Calculated properties

Crystal	Space group	System	Theory	Theoretical bandgap [eV]
Y2Rh2Zn	Immm	-	DFT-HSE06	0.0
NbGe	#198	-	DFT-PBEsol	0.0
RhPd5	#65	(010) face, 11.6 Å thick film	DFT-HSE06	0.0
MgLaPd2Ge2	-	(10-10)-oriented slab, thickness ≈ 8 Å, indices referred to the ordered cell	DFT-HSE06	0.0